First-principles data

Task: estimate the HSE06 hybrid DFT result for Rb3CsAs4H4 (#1).
Answer: calculated band gap 0.99 eV

Q: What does DFT (PBEsol) give for ZnCsAs (#194)?
A: The lowest optical phonon at the zone centre (negative if imaginary) is 41.83 cm⁻¹.

Q: What does HSE06+D3(BJ) give for SO3 (#14)?
A: The lowest optical phonon at the zone centre (negative if imaginary) is 41.66 cm⁻¹.

Q: What does DFT (PBEsol) give for Al6PdSc2 (#164) (same cell size and shape as Y2PdAl6)?
A: The density of states within about 0.2 eV of the Fermi level is 0.515 states/eV per atom.

Q: What does DFT (PBEsol) give for ordered W0.75Mo0.25N (#6) (remark: without LO-TO splitting)?
A: The highest zone-center phonon is 737 cm⁻¹.

Task: estimate the MACE-MPA-0 (machine-learned potential) result for stannite HgCu2GeS4 (uniaxially strained by -2.25% along [110]).
Answer: lowest optical phonon at the zone centre (negative if imaginary) 40.42 cm⁻¹

Q: What does PET-OMAD-S (machine-learned potential) give for W2NbZrGe2 (#99)?
A: The lowest optical phonon at the zone centre (negative if imaginary) is 89.31 cm⁻¹.

Q: What does DFT (PBEsol) give for InZn2LiO4 (#121)?
A: The elastic constant C13 is 93.99 GPa, the elastic constant C33 is 137.0 GPa, the elastic constant C44 is 52.72 GPa and the Poisson's ratio (Hill average) is 0.363.

Q: What does r2SCAN meta-GGA give for FeBaAsO6 (#149) (remark: not the ground state)?
A: The magnetic moment is 0.33 μB per atom.

Task: estimate the DFT (PBEsol) result for InLaSe2 (#4) (remark: doubtful: it relaxed to a cell whose proportions differ from the given one's by over 8%).
Answer: shear modulus (Hill average) 34.83 GPa, Young's modulus (Hill average) 84.85 GPa, Poisson's ratio (Hill average) 0.218, longitudinal speed of sound in a polycrystal 3.822 km/s and transverse speed of sound in a polycrystal 2.294 km/s

Task: estimate the DFT-LDA result for PbSnSi2S6 (#149).
Answer: volume 22.3 Å³ per atom

Q: What does r2SCAN+D3(BJ)-ATM give for AlInZnS4 (#82) ((100) in-plane biaxial strain of +1.5%)?
A: The mean electronic relative permittivity is 5.070 and the long-wavelength refractive index (mean over directions) is 2.252.

Task: estimate the r2SCAN meta-GGA result for Ti2As2TeSe (#44).
Answer: volume 19.2 Å³ per atom

Task: estimate the r2SCAN meta-GGA result for SrCd2H6 (P-31m).
Answer: electron effective mass 0.53 electron masses

Q: What does DFT (PBEsol) give for GeS2 (#43) (uniaxially strained by -1.6% along [010])?
A: The longest distance from S to its first shell of neighbours is 2.234 Å and the mean transverse strain is 0.184 %.

Q: What does r2SCAN meta-GGA give for Ba6STeSe4 (#12)?
A: The formation energy is -2.34 eV per atom.